[r²SCAN] W2Ta2S7Te [#1]: density of states within about 0.4 eV of the Fermi level = 0.428 states/eV per atom
[HSE] Zn3Cd5Se8 [#156], Cd_Zn^{0} (site 3 of 3), 48-atom supercell, elemental reference states: formation energy = 0.06 eV
[optPBE-vdW] Mg4RhAu2Ag [R-3m]: density of states within about 0.2 eV of the Fermi level = 0.330 states/eV per atom
[HSE] TiNa2O3 (001) surface [#15], thickness t = 7.5 Å: mean distance to the nearest neighbour = 1.942 Å, distance between the film's outermost nuclei = 7.262 Å, shortest distance between two atoms = 1.717 Å
[GGA-PBEsol] Mo4Mg3CaO16 [#5]: volume = 11.3 Å³ per atom
[GGA-PBEsol] D022 titanium trialuminide, Sc_Al (site 1 of 2), substituted fraction x = 1/27: substitution energy = 0.50 eV
[rev-vdW-DF2] W2MoSeS3Te2 [Cm]: mean electron effective mass = 0.63 electron masses
[r²SCAN] CrW4Ta3 (110) surface [#123], thickness t = 8.9 Å: surface energy = 3.09 J/m²
[GGA-PBEsol] VAl12 [Im-3], neutral Al interstitial, 52-atom cell: density of states within about 0.4 eV of the Fermi level = 0.477 states/eV per atom
[r²SCAN] Cr5WOs2S8 [P1]: formation energy = -0.34 eV per atom
[LDA] Ga3PAs2 (100) surface [#5], thickness t = 5.9 Å: electron affinity = 5.07 eV
[HSE] zinc orthosilicate-II: calculated widest gap near the Fermi level = 4.748 eV, calculated gap between filled and empty levels = 4.748 eV [measured: Zn2SiO4 (willemite, R-3): band gap 5.4 eV]
[r²SCAN] CuGa2AsTe2 [I-4m2], (100) surface, 6.2 Å film: surface energy = 0.53 J/m²
[HSE] Ga6AuY [#123], V_Au^{0}, 32 atoms/cell: density of states within about 0.4 eV of the Fermi level = 0.240 states/eV per atom
[r²SCAN] Zn2CdMg2Se5 [#119], V_Mg^{0}, 30 atoms/cell: net spin moment of the cell = 1.981 μB, largest spin moment on one atom = 0.274 μB
[GGA-PBEsol] Sn6Fe6Sc [#191], Bi_Sn (site 3 of 3), substituted fraction x = 1/18: density of states within about 0.4 eV of the Fermi level = 0.853 states/eV per atom, spin polarisation near the Fermi level = -32.96 %, net spin moment of the cell = 35.26 μB, largest spin moment on one atom = 2.148 μB
[GGA-PBEsol] Cu2SiSSe2 (100) surface [#36], thickness t = 5.7 Å: surface energy = 0.24 J/m²
[PET-OMat-S (machine-learned potential)] Co7Fe (11-20) surface [#187], thickness t = 4.9 Å: surface energy = 2.52 J/m²
[vdW-DF-cx] orthorhombic ZnSiN2 [Pna21], Fe substituting for Si, 12.5% Fe: net spin moment of the cell = 4 μB, largest spin moment on one atom = 3.032 μB
[MACE-MPA-0 (machine-learned potential)] V5Ti [#65]: volume = 13.9 Å³ per atom
[r²SCAN] Mo3Ti2 (11-20) surface [#166], thickness t = 6.6 Å: mean distance to the nearest neighbour = 2.611 Å, distance between the film's outermost nuclei = 4.346 Å, shortest distance between two atoms = 2.569 Å
[HISS] Al2B3P4As (11-20) surface [#160], thickness t = 3.5 Å: ionization potential = 6.06 eV
[r²SCAN+SOC] Pd2Au6Al [C2/m], (100) surface, 7.0 Å film: density of states within about 0.2 eV of the Fermi level = 0.324 states/eV per atom
[HSE] PtPd [P-6m2], neutral Pd vacancy, 36-atom cell: density of states within about 0.4 eV of the Fermi level = 1.136 states/eV per atom